ScZrIr (Pnma); r²SCAN; N(E_F) with SOC 0.91 per eV per atom; SOC-corrected cohesive energy 6.17 eV atom⁻¹
TiCo₂Pd (P4/mmm, no. 123); r²SCAN; absolute value of the nuclear quadrupole coupling constant of cobalt 45.7 MHz; max. NQR freq. (Co) 9.79 MHz; V_zz at the Pd nucleus -6.96 ×10²¹ V/m²; quadrupole asymmetry parameter for palladium 0.00; absolute value of the nuclear quadrupole coupling constant of palladium 111 MHz; max. NQR freq. (Pd) 33.3 MHz
C₂₆H₂₈N₄O₁₀ (P-1, no. 2); HSE06; computed min. direct gap 2.61 eV; computed band gap with SOC 2.61 eV
CsCaMnCl₆ (C2, no. 5); HSE06; largest magnitude of the magnetisation integrated over one Mn-centred atomic sphere 3.75 μ_B
Sr₂Pd₆InP (Pmmn, no. 59); r²SCAN; average volume per atom 20.9 Å³/atom
Na₂HgNiF₇ (Imma, no. 74); r2SCAN+U; net spin moment 0.00 μB/atom
KLi3Ca4Cl12 (Im-3); r2SCAN+rVV10; average volume per atom 24.9 Å³/atom
Rb2LiNbTe4 (Fddd); r2SCAN+rVV10; computed band gap 1.13 eV
TiTaVRh (P4mm); r²SCAN; nearest-neighbour Ti–V distance 2.68 Å; nearest-neighbour Ta–V distance 2.70 Å; nearest-neighbour Ti–Rh distance 2.71 Å
H2BOF3·H2O (P21/c); r2SCAN+rVV10; nearest-neighbour H–O distance 0.97 Å; nearest-neighbour B–F distance 1.38 Å
MoRhP₂ (P6₃/mmc, no. 194); r²SCAN; occupation n_4d per Mo atom 5.4; centre of gravity of the occupied Mo 4d states with respect to the Fermi energy -3.38 eV; occupation n_4d per Rh atom 8.2; centre of gravity of the occupied Rh 4d states with respect to the Fermi energy -3.49 eV; occupation n_3p per P atom 3.4; centre of gravity of the occupied P 3p states with respect to the Fermi energy -4.92 eV
Pd₈SnSb₂ (Cm, no. 8); r²SCAN; average volume per atom 16.9 Å³/atom